Compound, Method, Remark, Result
"Ni/β-Si3N4(0001) (single adatom, clean surface)", transition-state theory on HSE06//r2SCAN+rVV10 with r2SCAN+rVV10's prefactor, "the same calculation in r2SCAN+rVV10 missed its lab check on barriers; the program warned about an electronic state; functionals disagree on its spin; the surface is metastable, as it has a lower form", rate per path of hopping in the easiest direction (25 °C) 2e-06 s⁻¹; rate per path of hopping in the easiest direction (100 °C) 0.010 s⁻¹; rate per path of hopping in the easiest direction (250 °C) 160 s⁻¹; rate per path of hopping in the easiest direction (400 °C) 36000 s⁻¹
isolated Sb adatom on Co(0001), transition-state theory on r2SCAN+rVV10, "this method missed its lab check on barriers; the program warned about an electronic state; the prefactor is assumed, and may be tenfold off; only a scale, as the barrier is under 3 kT", rate per path of hopping in the easiest direction (25 °C) 5.3e+11 s⁻¹; rate per path of hopping in the easiest direction (100 °C) 1.1e+12 s⁻¹; rate per path of hopping in the easiest direction (250 °C) 2.7e+12 s⁻¹; rate per path of hopping in the easiest direction (400 °C) 4.7e+12 s⁻¹
isolated Pt adatom on strained Mo(110) (in-plane εxx = εyy = −3%), transition-state theory on RPBE with r2SCAN+rVV10's prefactor, not checked against measurements, rate per path of hopping in the easiest direction (25 °C) 2300 s⁻¹; rate per path of hopping in the easiest direction (100 °C) 130000 s⁻¹; rate per path of hopping in the easiest direction (250 °C) 1.3e+07 s⁻¹; rate per path of hopping in the easiest direction (400 °C) 1.6e+08 s⁻¹
isolated Ta adatom on strained Cu(100) (in-plane εxx = εyy = −1.5%), transition-state theory on RPBE with r2SCAN+rVV10's prefactor, not checked against measurements; functionals disagree on its spin, rate per path of hopping in the easiest direction (25 °C) 1.8 s⁻¹; rate per path of hopping in the easiest direction (100 °C) 510 s⁻¹; rate per path of hopping in the easiest direction (250 °C) 310000 s⁻¹; rate per path of hopping in the easiest direction (400 °C) 1.1e+07 s⁻¹
adsorbed Mo monomer on W(110) with a quarter monolayer of Mo alloyed into the top layer, transition-state theory on PBEsol with r2SCAN+rVV10's prefactor, not checked against measurements; the added element's arrangement is assumed, rate per path of hopping in the easiest direction (25 °C) 0.052 s⁻¹; rate per path of hopping in the easiest direction (100 °C) 28 s⁻¹; rate per path of hopping in the easiest direction (250 °C) 37000 s⁻¹; rate per path of hopping in the easiest direction (400 °C) 2e+06 s⁻¹
single Ti adatom on 3% biaxially tensile-strained Pt(111), transition-state theory on RPBE with PBEsol's prefactor, not checked against measurements, rate per path of hopping in the easiest direction (25 °C) 4.6e+06 s⁻¹; rate per path of hopping in the easiest direction (100 °C) 7.4e+07 s⁻¹; rate per path of hopping in the easiest direction (250 °C) 1.7e+09 s⁻¹; rate per path of hopping in the easiest direction (400 °C) 1e+10 s⁻¹
a single Al adatom on Ir(111) under 3% of biaxial compression, transition-state theory on RPBE with r2SCAN+rVV10's prefactor, "not checked against measurements; only a scale, as the barrier is under 3 kT", rate per path of hopping in the easiest direction (400 °C) 2.9e+11 s⁻¹
"a single Ag adatom on Si(111), with one Cl on each top Si atom", transition-state theory on rev-vdW-DF2 with r2SCAN+rVV10's prefactor, "the same calculation in r2SCAN+rVV10 missed its lab check on barriers; only a scale, as the barrier is under 3 kT", rate per path of hopping in the easiest direction (250 °C) 1.4e+11 s⁻¹; rate per path of hopping in the easiest direction (400 °C) 2.5e+11 s⁻¹
single Ru adatom on single-layer WSe2 with its in-plane lattice constant expanded by 1.5% in both directions, transition-state theory on r2SCAN+rVV10, this method missed its lab check on barriers, rate per path of hopping in the easiest direction (25 °C) 0.00011 s⁻¹; rate per path of hopping in the easiest direction (100 °C) 0.31 s⁻¹; rate per path of hopping in the easiest direction (250 °C) 2700 s⁻¹; rate per path of hopping in the easiest direction (400 °C) 410000 s⁻¹
isolated C adatom on Rh(111), transition-state theory on RPBE with PBEsol's prefactor, the same calculation in r2SCAN+rVV10 missed its lab check on barriers, rate per path of hopping in the easiest direction (25 °C) 55 s⁻¹; rate per path of hopping in the easiest direction (100 °C) 10000 s⁻¹; rate per path of hopping in the easiest direction (250 °C) 4e+06 s⁻¹; rate per path of hopping in the easiest direction (400 °C) 1.1e+08 s⁻¹
isolated F adatom on single-layer MoSe2, transition-state theory on HSE06//r2SCAN+rVV10 with r2SCAN+rVV10's prefactor, the same calculation in r2SCAN+rVV10 missed its lab check on barriers, rate per path of hopping in the easiest direction (25 °C) 5900 s⁻¹; rate per path of hopping in the easiest direction (100 °C) 400000 s⁻¹; rate per path of hopping in the easiest direction (250 °C) 4.9e+07 s⁻¹; rate per path of hopping in the easiest direction (400 °C) 7.1e+08 s⁻¹
isolated N adatom on Nb(100), transition-state theory on PBEsol with r2SCAN+rVV10's prefactor, the same calculation in r2SCAN+rVV10 missed its lab check on barriers, rate per path of hopping in the easiest direction (25 °C) 6.9e-18 s⁻¹; rate per path of hopping in the easiest direction (100 °C) 8.2e-12 s⁻¹; rate per path of hopping in the easiest direction (250 °C) 6.9e-05 s⁻¹; rate per path of hopping in the easiest direction (400 °C) 0.48 s⁻¹